First-principles data

1. SnCaN₂ (R3̄m): hybrid DFT (HSE06) average volume per atom 12.9 A^3/atom
2. PdAc₂Sb₂Te₂ (P4mm): r2SCAN+rVV10, from the optical spectrum conduction-electron plasma energy 2.00 eV